First-principles data

Calculations on monoclinic La3Au4In2 (space group No. 12) with DFT (r2SCAN) yield an elastic stiffness constant C46 of -13.5 GPa. With DFT (r2SCAN), we obtain for VCoIrGa (space group F-43m) an elastic stiffness constant C11 of 283 GPa, an elastic stiffness constant C12 of 203 GPa and an elastic stiffness constant C44 of 137 GPa. With DFT (r2SCAN), we obtain for triclinic Na2CaP2O7 (sodium calcium pyrophosphate) (space group No. 2) an elastic stiffness constant C44 of 19.8 GPa, an elastic stiffness constant C55 of 25.7 GPa, an elastic stiffness constant C66 of 37.3 GPa, an elastic stiffness constant C14 of -2.4 GPa, an elastic stiffness constant C15 of -1.8 GPa and an elastic stiffness constant C16 of -2.7 GPa. Calculations on cubic CuCo4S8 (space group No. 216) with DFT (r2SCAN) yield an elastic stiffness constant C11 of 133 GPa, an elastic stiffness constant C12 of 62.3 GPa and an elastic stiffness constant C44 of 24.6 GPa. With DFT (r2SCAN), we obtain for monoclinic Zn(BF4)F (space group No. 15) an elastic stiffness constant C44 of 13.3 GPa, an elastic stiffness constant C55 of 39.3 GPa, an elastic stiffness constant C66 of 11.6 GPa, an elastic stiffness constant C15 of 15.5 GPa, an elastic stiffness constant C25 of -4.8 GPa and an elastic stiffness constant C35 of -17.1 GPa. Calculations on monoclinic Co3Ir2Pt2 (space group No. 12) with DFT (r2SCAN) yield an elastic stiffness constant C44 of 161 GPa, an elastic stiffness constant C55 of 97.5 GPa, an elastic stiffness constant C66 of 151 GPa, an elastic stiffness constant C15 of -46.6 GPa, an elastic stiffness constant C25 of -6.6 GPa and an elastic stiffness constant C35 of 18.4 GPa. With DFT (r2SCAN), we obtain for monoclinic Ca2CuIn3 (space group No. 8) an elastic stiffness constant C46 of 7.0 GPa. With DFT (r2SCAN), we obtain for orthorhombic AlTi2V2S8 (space group No. 44) an elastic stiffness constant C44 of 45.7 GPa, an elastic stiffness constant C55 of 45.0 GPa and an elastic stiffness constant C66 of 32.3 GPa.